At the PBE0-D3(BJ)/SMD//B3LYP-D4 level, the aqueous cleavage of the Si-Ge bond of SiH2-Ge on an edge of a ten-atom cage cut from silicon and capped with H, as on a (100) face, with Si elsewhere (a cluster model of SiGe) by HF2⁻ (1 M etchant, 3 more waters treated explicitly, associative channel) (remark: this method missed its lab check; rough, as its top isn't a saddle; ωB97M-V's barriers for Ge and SiGe are far above those from measured etch rates) shows a Gibbs free energy barrier at 25 °C (largest rise from the reactants or any preceding minimum) of 82.3 kJ mol⁻¹ and a log₁₀(k_TST/s⁻¹) per bond (25 °C, [etchant] = 1 M) of -1.6.

At the ωB97M-V/C-PCM//B3LYP-D4 level, the SiH2(OH)-SnH3 + HO2⁻ reaction in aqueous solution (Si–Sn bond oxidation, SiGeSn cluster model) (3 extra explicit H2O, [etchant] = 1 M, multistep oxidation pathway) (remark: this method missed its lab check) shows a Gibbs free energy barrier at 25 °C (largest rise from the reactants or any preceding minimum) of 31.3 kJ mol⁻¹ and a log₁₀(k_TST/s⁻¹) per bond (25 °C, [etchant] = 1 M) of 7.3.

According to PBE0-D3(BJ)/SMD//B3LYP-D4, F⁻-assisted Ge–Si bond oxidation by H2O2 in water for the GeH(SiH3)2-SiH3 cluster model of SiGe (3 additional explicit water molecules, 1 M preassociated etchant, stepwise oxidation) (remark: this method missed its lab check; ωB97M-V's barriers for Ge and SiGe are far above those from measured etch rates) has a Gibbs free energy barrier at 25 °C (largest rise from the reactants or any preceding minimum) of 89.8 kJ mol⁻¹ and a common logarithm of the transition-state theory (TST) rate per bond per second with 1 molar pre-associated etchant at 25 °C of -2.9.

At the DLPNO-CCSD(T)/CBS//B3LYP-D4 plus ωB97M-V/SMD solvation level, the GeH3-SiH3 + ClO⁻ reaction in aqueous solution (Ge–Si bond oxidation, SiGe cluster model) (one-step oxidation, [etchant] = 1 M, 3 extra explicit H2O) (remark: this method missed its lab check; only the oxidant's O transfer was searched, and its Cl transfer may be much faster; ωB97M-V's barriers for Ge and SiGe are far above those from measured etch rates) shows a Gibbs free energy barrier at 25 °C (largest rise from the reactants or any preceding minimum) of 59.8 kJ mol⁻¹ and a log₁₀(k_TST/s⁻¹) per bond (25 °C, [etchant] = 1 M) of 2.3.

At the ωB97M-V/C-PCM//B3LYP-D4 level, the aqueous ScF2(H2O)-NHSc(OH)2(H2O) + H3PO4 reaction (Sc–N cleavage, ScN cluster model) (explicit solvation by 3 further H2O, 1 mol dm⁻³ etchant, mechanism in which the metal first coordinates the new ligand) (remark: this method missed its lab check; the metal has fewer neighbors than in many solids, so may react far more easily than its film; the metal may hold too few waters; ωB97M-V's barriers on metals are below measured ones; forms with a further bridge, which can be much lower, were left out) shows a largest free energy barrier at 25 °C measured from the reactants or any preceding on- or off-pathway minimum of 66.4 kJ mol⁻¹ and a log₁₀(k_TST/s⁻¹) per bond (25 °C, [etchant] = 1 M) of 1.2.

At the DLPNO-CCSD(T)/CBS//B3LYP-D4 plus ωB97M-V/SMD solvation level, the aqueous cleavage of the Si-O bond of Si(OH)2F-OH by HO2⁻ (keeping its O-O bond) (3 further explicit waters, etchant at 1 mol/L, associative path) (remark: this method missed its lab check) shows a Gibbs free energy barrier at 25 °C (largest rise from the reactants or any preceding minimum) of 62.3 kJ mol⁻¹ and a log₁₀(k_TST/s⁻¹) per bond (25 °C, [etchant] = 1 M) of 1.9.

According to LC-ωPBE-D3(BJ)/SMD//B3LYP-D4, the aqueous oxidation of the Al-Sb bond of Al(OH)2(H2O)-SbH2 (a cluster model of AlSb) by H2O2 (3 further explicit waters, etchant at 1 mol/L, multistep oxidation) (remark: this method missed its lab check; the metal has fewer neighbors than in many solids, so may react far more easily than its film; the metal may hold too few waters; ωB97M-V's barriers on metals are below measured ones) has a Gibbs free energy barrier at 25 °C (largest rise from the reactants or any preceding minimum) of 56.1 kJ mol⁻¹ and a log₁₀(k_TST/s⁻¹) per bond (25 °C, [etchant] = 1 M) of 3.0.

At the LC-ωPBE-D3(BJ)/SMD//B3LYP-D4 level, the aqueous cleavage of the Si-Cl bond of SiCl2(OH)-Cl by water (helped by HF) (3 further explicit waters, etchant at 1 mol/L, associative path) (remark: this method missed its lab check; another of the molecules may react from a side branch more easily) shows a Gibbs free energy barrier at 25 °C (largest rise from the reactants or any preceding minimum) of 51.9 kJ mol⁻¹.

According to PBE0-D3(BJ)/SMD//B3LYP-D4, the aqueous cleavage of the Ga-N bond of GaCl2(H2O)-NHGa(OH)2(H2O) (a cluster model of GaN) by F⁻ (3 further explicit waters, etchant at 1 mol/L, a path on which the metal first binds the new group) (remark: this method missed its lab check; the metal has fewer neighbors than in many solids, so may react far more easily than its film; the metal may hold too few waters; ωB97M-V's barriers on metals are below measured ones; forms with a further bridge, which can be much lower, were left out) has a Gibbs free energy barrier at 25 °C (largest rise from the reactants or any preceding minimum) of 57.0 kJ mol⁻¹ and a log₁₀(k_TST/s⁻¹) per bond (25 °C, [etchant] = 1 M) of 2.8.

At the DLPNO-CCSD(T)/CBS//B3LYP-D4 plus ωB97M-V/SMD solvation level, Si–H bond cleavage in SiH2(OH)-H by HF2⁻ in aqueous solution (1 M etchant, 3 more waters treated explicitly, associative channel) (remark: this method missed its lab check) shows a Gibbs free energy barrier at 25 °C (largest rise from the reactants or any preceding minimum) of 60.0 kJ mol⁻¹ and a log₁₀(k_TST/s⁻¹) per bond (25 °C, [etchant] = 1 M) of 2.3.

At the ωB97M-V/C-PCM//B3LYP-D4 level, the aqueous cleavage of the Si-O bond of Si(OH)3-OAl(OH)3⁻ (a cluster model of a silicate of Al) by HF with H3O⁺ (3 further explicit waters, etchant at 1 mol/L, its parts already together, an alternative to the lowest path found, associative path) (remark: this method missed its lab check; the metal has fewer neighbors than in many solids, so may react far more easily than its film; the metal may hold too few waters; forms with a further bridge, which can be much lower, were left out) shows a Gibbs free energy barrier at 25 °C (largest rise from the reactants or any preceding minimum) of 59.1 kJ mol⁻¹.

At the PBE0-D3(BJ)/SMD//B3LYP-D4 level, the ZrF3-NH2 + HF/H3O⁺ reaction (aq, Zr–N cleavage, cluster model of oxidized Zr nitride surface) (3 additional explicit water molecules, 1 M preassociated etchant, incoming ligand binds to the metal first) (remark: this method missed its lab check; the metal has fewer neighbors than in many solids, so may react far more easily than its film; the metal may hold too few waters; ωB97M-V's barriers on metals are below measured ones) shows a Gibbs free energy barrier at 25 °C (largest rise from the reactants or any preceding minimum) of 57.5 kJ mol⁻¹ and a common logarithm of the transition-state theory (TST) rate per bond per second with 1 molar pre-associated etchant at 25 °C of 2.7.